Calculated properties

Al1 N1, Mo-for-Al substitution, charge 0, spin 1/2, about Cs symmetry, nucleus: Al with 4 N at 1.88 to 1.89 Å, 3.13 Å from the atom with the most spin, mean of 2 alike
functional: r2SCAN on HSE06 geometries
remark: the ground state is unsure
quadrupole coupling eQVzz/h of ²⁷Al: -2.09 MHz
net spin on the atom (in its Voronoi cell): 0.002 electrons

Si–N bond cleavage in Si(OH)3-NHSi(OH)3 (a silicon nitride cluster model) by HF2⁻ with NH4⁺ in aqueous solution, 3 extra explicit H2O, [preassociated etchant] = 1 M, associative mechanism
functional: ωB97M-V/C-PCM//B3LYP-D4
remark: this method missed its lab check; ωB97M-V's Si-N barriers are far below those from measured etch rates
Gibbs energy barrier at 25 °C (largest rise from the reactants or any minimum reached first): 57.5 kJ/mol
log10 of the Eyring rate per bond in s⁻¹ (25 °C, 1 mol/L of preassociated etchant): 2.7

gaseous Se(OH)(OEt), name: ethoxo(hydroxo)selenium
functional: binary-encounter-Bethe (BEB) theory on Hartree-Fock orbitals with an ωB97M-V threshold
remark: this method missed its lab check
peak total electron-impact ionization cross section: 12.1 Å²

Pca2_1 Hf0.5Zr0.5O2(111) ferroelectric capacitor with Pt(111) electrodes under short-circuit boundary conditions, 6 cation planes thick, ordered alloy, fcc Pt strained to fit the film, abrupt single-domain model, polarization counted from cubic fluorite, with 1 O added for each outermost cation at its top interface, polarized toward the top interface, at the interface that the polarization points toward
functional: r2SCAN+rVV10
remark: not checked against measurements; an electrode reconstructed
areal density of contacts from the film's Zr to the electrode's Pt: 4.4 per nm²
shortest length of contacts from the film's Zr to the electrode's Pt: 3.36 Å
mean length of contacts from the film's Zr to the electrode's Pt: 3.52 Å

SiH3CH2CHCH2 adsorbed on Co/Si-terminated CoSi2(110)
functional: detailed balance with unit sticking on rev-vdW-DF2
remark: this method missed its lab check on binding energies
log10 of the desorption rate constant in s⁻¹ (200 °C): 4.3
log10 of the desorption rate constant in s⁻¹ (300 °C): 6.7
log10 of the desorption rate constant in s⁻¹ (400 °C): 8.3

gas-phase abstraction Hf(N(CH3)2)3Cp + H → Hf(CH3NCH2)(N(CH3)2)2Cp + H2
functional: ωB97X-D3(BJ)
C-H distance (reacting bond in the first reactant): 1.11 Å
C-H Mayer bond order (reacting bond in the first reactant): 0.95
Hirshfeld charge on the Hf in the first reactant: 0.63 e
Hirshfeld charge on the C at the reaction site in the first reactant: -0.07 e

alpha-Al2O3 in R-3c, Mg on Al's site next to Y on Al's site, charge +2, spin 3/2, about C1 symmetry, nucleus: Y with 8 O at 2.07 to 3.00 Å, part of the defect, 3.05 Å from the atom with the most spin
functional: r2SCAN on HSE06 geometries
remark: the isotropic part lacks core polarization
isotropic ⁸⁹Y hyperfine coupling a: -7.38 MHz
axial ⁸⁹Y hyperfine coupling b (A∥ = a + 2b): -1.50 MHz

amorphous 3:2:1 indium-gallium-zinc oxide, O atom (bonded to 3 In; 3.52 Å from the defect) at interstitial H (charge -1; as H on metal; nearest metals In at 1.8 Å, Zn at 2.1 Å, Ga at 2.7 Å, Zn at 3.1 Å and Ga at 3.5 Å)
functional: LAK on r2SCAN geometries
remark: such values missed their lab check; a learned potential made the glass; usually not the lowest form at this charge
quadrupole coupling C_Q of ¹⁷O: 5.72 MHz